Computed values

cubic GaP in F-43m, 90° Shockley partials, Burgers vector 1/6⟨112⟩, line along ⟨110⟩, glide plane (111), core structure: glide set, with the double-period reconstruction, dipole array with cores 19 Å apart
functional: HSE06 on r2SCAN geometries
remark: not checked against measurements
line energy (core, elastic and stacking fault parts, mean of the Ga and P cores): 0.630 eV/Å